First-principles data

DFT (r2SCAN) run on 4H polytype of SiC (P6₃mc) in which manganese occupies 1.56% of the silicon sites (7.6×10²⁰ dopants per cm³), periodic array of neutral dopants, site beside 4 C (quasi-cubic), at the undoped r2SCAN lattice, site symmetry 3m (remark: not checked against measurements; another form is close in energy, and other methods may prefer it) finished: ⟨Δa/a⟩ expected on full cell relaxation = 0.076 %, c-axis strain εc for an unconstrained cell = -0.001 %, eigenstrain perpendicular to the c axis = 0.114 %, fractional lattice constant change divided by dopant number density = 1.00 Å^3, computed ΔEg from dopant-induced strain only = 0.006 eV
optB88-vdW//rev-vdW-DF2 run on reaction MoCp(CO)2(NO)* → MoCp(CO)2* + NO* on Mo(110) precovered with 9.1 CO per nm², 1.75 nm² cell (remark: the same calculation in rev-vdW-DF2 missed its lab check on clean surfaces' barriers; the barrier may be too high, as the path starts above the reactants' lowest state; the saddle has no imaginary mode on a rigid slab; a lower path, on which other bonds change too, may exist; any barrier to entering the layer is left out) finished: transition-state energy relative to the gas-phase reactant = -3.13 eV
hybrid DFT (HSE06) run on regular As-As bond with an added S atom near the Al2O3/As-terminated In0.5Ga0.5As(001) interface, 1.2 Å into the In0.5Ga0.5As from interface 1, the upper As-terminated (001) face of In0.5Ga0.5As against Al2O3 (remark: one site in one model; the passivant doesn't stay bonded at the defect) finished: M_tot (spin) for charge state +1 = 1 Bohr magnetons, shortest bond length of the S atom, to Al, charge state +1 = 2.325 Å, intrinsic atomic orbital charge, S atom, q = +1 = -0.36 e, max. Hirshfeld spin per atom (As, q = +1) = 0.55 Bohr magnetons
DFT (LDA) run on bilayer of GaSe-type GaInS2 (S-Ga-In-S from the bottom) on PtSe2 sliding from AbC AbbA to AbC BccB stacking, sites lettered from the bottom, anions in capitals, strained to a common lattice (remark: not checked against measurements) finished: lattice constant = 3.669 Å, shift in the vacuum electrostatic potential step, Δ(V_above − V_below) = -119.1 mV, switchable 2D polarisation (half the magnitude of the change in vertical dipole per unit area) = 0.527 pC/m, sliding barrier per unit cell out of AbC AbbA stacking = 32.05 meV per unit cell, ΔE_slide/A out of AbC AbbA stacking = 2.748 meV/Å^2, energy barrier to sliding out of AbC BccB stacking = 13.54 meV per unit cell
LAK on r2SCAN geometries run on amorphous oxide with a metal composition of In:Ga:Zn = 10:1:1, O atom (bonded to 3 In and 1 Zn; 3.37 Å from the defect) at an O vacancy holding one H (charge -1; as H on metal; the missing O was bonded to 3 In and 1 Zn; nearest metals In at 2.1 Å, In at 2.1 Å, Zn at 2.2 Å, In at 2.6 Å and Zn at 3.7 Å) (remark: such values missed their lab check; a learned potential made the glass; it may ionize in a larger cell; metals trap two of the electrons, and in HSE06 such forms are almost never as stable as charge +1) finished: ¹⁷O quadrupole coupling constant (C_Q) = 2.66 MHz
r2SCAN on HSE06 geometries run on alpha-quartz SiO2, complex formed by a Sn-on-Si substitution and a Sn-on-Si substitution, charge -1, spin 1/2, about C1 symmetry, nucleus: O with 1 Si at 1.60 Å and 1 Sn at 1.97 Å, 3.86 Å from the atom with the most spin (remark: a lower, rearranged state exists; in a test radical the isotropic part was over 25% off the all-electron value) finished: a_iso(¹⁷O) = -79.2 MHz, anisotropic part b of the ¹⁷O hyperfine interaction (A∥ = a_iso + 2b) = -15.1 MHz
HISS run on Si dangling bond (backed by three O) with added NH2 near the interface of SiO2 on Si0.5Ge0.5(001) strained to Si, 3.2 Å into the amorphous SiO2 from interface 2 (remark: one site in one model; the site was built around H, so may be tight; a lower structure may be missing; its depth differs with its charge; not checked against measurements) finished: ΔE_pass vs. N2 and H2 molecules, Fermi level at the Si0.5Ge0.5 midgap (exothermic < 0) = -3.74 eV, ΔE_pass for NH3 → 1/2 H2 passivation (exothermic < 0), EF at midgap of Si0.5Ge0.5 = -2.51 eV
DFT (r2SCAN) run on amorphous oxide with a metal composition of In:Ga:Zn = 1:1:4, O atom (bonded to 2 In and 2 Zn; 2.57 Å from the defect) at an O vacancy holding two H (charge 0; as two H on metals; the missing O was bonded to 1 In, 1 Ga and 2 Zn; nearest metals Ga at 1.8 Å, Zn at 2.1 Å, In at 2.4 Å, Zn at 2.6 Å and Ga at 3.3 Å) (remark: not checked against measurements; a learned potential made the glass; with the core hole its sign may differ) finished: initial-state O 1s core-level shift (CLS) from the mean O binding energy in the defect-free film = 0.62 eV, O 1s binding energy shift in the initial-state approximation, relative to the same atom without the defect = -0.18 eV